Task: estimate the r²SCAN result for Ta₂IrPd in P4/mmm, #123.
Answer: V/N 16 Å³ per atom